Simulation summary

Compound & Symmetry & Functional & Computed Kane energy of the transition across the least direct gap [eV] \\
\hline
K2CuGaP2 & Pnma & r2SCAN+rVV10 & 0.00 \\